Calculated properties

reaction RuCp2* → Ru(Cp)* + (Cp)* on Ru(10-15) precovered with 8.9 NH per nm², slab cell with a surface area of 1.69 nm² by harmonic transition-state theory on RPBE//rev-vdW-DF2 (remark: may be too fast, as any rise to the separated fragments isn't counted) → log10 of the reaction probability per collision from the gas (300 °C, if the layer doesn't block it) -39.6
reaction MoHCp(CO)3* → MoH(cyclo[CCHCHCHCH])(CO)3* + H* on Mo(110) precovered with 11.4 H per nm², slab cell with a surface area of 1.75 nm² by harmonic transition-state theory on r²SCAN+rVV10//rev-vdW-DF2 (remark: the same calculation in rev-vdW-DF2 missed its lab check on clean surfaces' barriers; the barrier may be far too high, as the path may not begin at the reactant's lowest pose; may be too fast, as any rise to the separated fragments isn't counted) → log10 of the reaction probability per collision from the gas (300 °C, if the layer doesn't block it) 0.0
reaction Rh(MeCp)(chd)* → Rh(chd)* + (MeCp)* on Rh(111) precovered with 5.7 NH per nm², 1.57 nm² cell, chd: 1,3-cyclohexadiene by harmonic transition-state theory on RPBE//rev-vdW-DF2 (remark: the barrier may be far too high, as the path may not begin at the reactant's lowest pose; DFT didn't follow the whole path; may be too fast, as any rise to the separated fragments isn't counted) → log10 of the reaction probability per collision from the gas (300 °C, if the layer doesn't block it) -30.7
the reaction Ir(CH2CHCHCH2)(Cp)* → Ir(CH2CHCHCH2)* + (Cp)* on Ir(211) precovered with 7.7 O per nm², 1.82 nm² cell by harmonic transition-state theory on RPBE//rev-vdW-DF2 (remark: the barrier may be too high, as the path starts above the reactants' lowest state; DFT didn't follow the whole path; may be too fast, as any rise to the separated fragments isn't counted) → log10 of the reaction probability per collision from the gas (300 °C, if the layer doesn't block it) -36.0